| Compound | Space group | System | Method | Remark | Result |
|---|---|---|---|---|---|
| La6TeO12 | No. 148 | 300 K | r2SCAN | - | κ_lat 4.5 W/m·K; lattice thermal conductivity κl in the absence of isotopic disorder 4.5 W/m·K; κph with boundary scattering for 100 nm grains 2.9 W/m·K; lattice component of thermal diffusivity 2.1 mm²/s; heat capacity at constant volume (Cv) 2.12 MJ/(m³ K); Cv-weighted anharmonic phonon linewidth as % of frequency 2.0 |
| LaPdSbO6 | No. 149 | 600 K | r2SCAN | - | a-axis phonon thermal conductivity κph 4.9 W/m·K; LTC along the b-axis 4.9 W/m·K; lattice thermal conductivity κl in the c direction 3.5 W/m·K |
| Mg2Ga2Se5 | P-3m1 | at 300 K | r²SCAN+rVV10 | - | a-axis phonon thermal conductivity κph 7.5 W/m·K; LTC along the b-axis 7.5 W/m·K; lattice thermal conductivity κl in the c direction 0.99 W/m·K |
| HfH2Te | No. 160 | 300 K | r2SCAN | - | a-axis phonon thermal conductivity κph 7.3 W/m·K; LTC along the b-axis 7.3 W/m·K; lattice thermal conductivity κl in the c direction 7.5 W/m·K |
| Zn2TeO5 | No. 15 | 600 K | r2SCAN | - | a-axis phonon thermal conductivity κph 1.9 W/m·K; LTC along the b-axis 1.6 W/m·K; lattice thermal conductivity κl in the c direction 2.4 W/m·K |
| rubidium lutetium sulfide RbLuS2 | No. 166 | 300 K | r²SCAN+rVV10 | - | κ_lat 5.1 W/m·K; lattice thermal conductivity κl in the absence of isotopic disorder 5.2 W/m·K; κph with boundary scattering for 100 nm grains 3.7 W/m·K; lattice component of thermal diffusivity 3.4 mm²/s; heat capacity at constant volume (Cv) 1.52 MJ/(m³ K); Cv-weighted anharmonic phonon linewidth as % of frequency 1.4 |
| barium aluminum telluride BaAl2Te4 | No. 125 | 300 K | r²SCAN+rVV10 | - | κ_lat 2.1 W/m·K; lattice thermal conductivity κl in the absence of isotopic disorder 2.1 W/m·K; κph with boundary scattering for 100 nm grains 1.4 W/m·K; lattice component of thermal diffusivity 1.8 mm²/s; heat capacity at constant volume (Cv) 1.12 MJ/(m³ K); Cv-weighted anharmonic phonon linewidth as % of frequency 1.1 |
| C54 TiGe2 | Fddd | at 600 K | r2SCAN | metallic, and in good metals electrons carry most of the heat; by r2SCAN, their part is 52 W/(m K) at 300 K; the lattice part leaves out scattering by electrons, so may be too high | κ_lat 4.6 W/m·K; lattice thermal conductivity κl in the absence of isotopic disorder 4.8 W/m·K; κph with boundary scattering for 100 nm grains 3.4 W/m·K; lattice component of thermal diffusivity 1.8 mm²/s; heat capacity at constant volume (Cv) 2.57 MJ/(m³ K); Cv-weighted anharmonic phonon linewidth as % of frequency 2.3 |
| Y2O2(O2) | No. 12 | 300 K | r2SCAN | - | κ_lat 17 W/m·K; lattice thermal conductivity κl in the absence of isotopic disorder 17 W/m·K; κph with boundary scattering for 100 nm grains 11 W/m·K; lattice component of thermal diffusivity 6.9 mm²/s; heat capacity at constant volume (Cv) 2.54 MJ/(m³ K); Cv-weighted anharmonic phonon linewidth as % of frequency 1.2 |
| InWO4 | Cmmm | at 600 K | r²SCAN+U | - | κ_lat 12 W/m·K; lattice thermal conductivity κl in the absence of isotopic disorder 12 W/m·K; κph with boundary scattering for 100 nm grains 8.8 W/m·K; lattice component of thermal diffusivity 3.9 mm²/s; heat capacity at constant volume (Cv) 3.15 MJ/(m³ K); Cv-weighted anharmonic phonon linewidth as % of frequency 3.0 |
| Y3BiO7 | Cmcm | at 300 K | r2SCAN | - | κ_lat 2.7 W/m·K; lattice thermal conductivity κl in the absence of isotopic disorder 2.7 W/m·K; κph with boundary scattering for 100 nm grains 2.0 W/m·K; lattice component of thermal diffusivity 1.1 mm²/s; heat capacity at constant volume (Cv) 2.41 MJ/(m³ K); Cv-weighted anharmonic phonon linewidth as % of frequency 6.3 |
| Ca2CrN3 | P-1 | at 600 K | r2SCAN | - | a-axis phonon thermal conductivity κph 2.2 W/m·K; LTC along the b-axis 3.2 W/m·K; lattice thermal conductivity κl in the c direction 3.5 W/m·K |